Simulation summary

DFT (r2SCAN) gives a Ge–vacancy defect pair (GeAl–VN) in wurtzite aluminum nitride in #186 (defect charge of +2) (remark: such values missed their lab check) an initial-state N 1s core-level binding-energy shift relative to the perfect crystal (single atom 2.4 Å from the defect center, lower value of the 2 inequivalent sites at that distance) of 1.54 eV, a N 1s BE(defective) − BE(pristine), initial state only, 2-atom mean for the higher-valued of 2 kinds of site at 2.4 Å from the defect centre of 1.63 eV, a ΔE_B(N 1s) w.r.t. perfect bulk (initial-state approx., 1 atom, 3.0 Å from defect center) of 1.11 eV, an initial-state N 1s core-level binding-energy shift relative to the perfect crystal, averaged over 3 atoms 3.2 Å from the defect center of 1.11 eV, an initial-state N 1s core-level binding-energy shift relative to the perfect crystal, averaged over 2 atoms 3.6 Å from the defect center of 1.14 eV and an initial-state N 1s core-level binding-energy shift relative to the perfect crystal, averaged over 2 atoms 3.8 Å from the defect center of 1.12 eV.
DFT (r2SCAN) predicts that a N-on-Si antisite (NSi) in β-silicon nitride (defect charge of -3) (remark: such values missed their lab check) has a ΔE_B(N 1s) w.r.t. perfect bulk (initial-state approx., 1 atom, 0.9 Å from defect center) of -0.42 eV, a ΔE_B(N 1s) w.r.t. perfect bulk (initial-state approx., 1 atom, 1.3 Å from defect center) of -0.94 eV, a ΔE_B(N 1s) w.r.t. perfect bulk (initial-state approx., 1 atom, 1.4 Å from defect center) of -1.65 eV, a ΔE_B(N 1s) w.r.t. perfect bulk (initial-state approx., 1 atom, 2.4 Å from defect center) of -3.96 eV, a ΔE_B(N 1s) w.r.t. perfect bulk (initial-state approx., 1 atom, 2.6 Å from defect center) of -3.93 eV and a ΔE_B(N 1s) w.r.t. perfect bulk (initial-state approx., 1 atom, 3.0 Å from defect center) of -1.73 eV.
DFT (r2SCAN) gives a F–Sn defect pair (FN–SnGa) in α-gallium nitride (defect charge of +1) (remark: such values missed their lab check) a N 1s E_B(defective) − E_B(pristine), initial state only, single atom, 3rd highest value of 3 kinds of site at 3.1 Å from the defect centre of 0.26 eV, an initial-state chemical shift of the nitrogen 1s binding energy with respect to the defect-free host, averaged over 2 atoms 3.1 Å from the defect centre (2nd of 3 environments at that distance in descending order of value) of 0.34 eV, an initial-state N 1s core-level binding-energy shift relative to the perfect crystal (single atom 3.1 Å from the defect center, highest value among 3 inequivalent sites at that distance) of 0.68 eV, an initial-state N 1s core-level binding-energy shift relative to the perfect crystal, averaged over 4 atoms 3.2 Å from the defect center of 0.62 eV, an initial-state N 1s core-level binding-energy shift relative to the perfect crystal, averaged over 2 atoms 3.4 Å from the defect center of 0.43 eV and an initial-state N 1s core-level binding-energy shift relative to the perfect crystal, averaged over 2 atoms 3.5 Å from the defect center of 0.34 eV.